Compound	Space group	Functional	Ta d partial DOS at the Fermi level [per eV per Ta atom]
Ta2ZnGa2Al3	P-4m2	r2SCAN meta-GGA	0.680